First-principles data

| compound | space group | case | functional | remark | result |
|---|---|---|---|---|---|
| MnAu2Ag6 | C2/m | (001) surface plane, 6.0 Å slab | r2SCAN | - | surface energy σ 1.0 J/m^2 |
| Sr2NiSbO6 | Fm-3m | - | SCAN | - | enthalpy of formation -2.2 eV per atom |
| Ba2ScRuO6 | Fm-3m | Eu substituting for Ba, 1 in 6 | r2SCAN | not the ground state; doubtful: it includes the strain energy of another functional's geometry | substitution energy E_sub -0.2 eV |
| Pd7BiAs2 | Fmmm | neutral palladium antisite on the arsenic site, 30-atom simulation cell, with respect to the elemental phases | PBEsol | - | formation enthalpy 2.1 eV |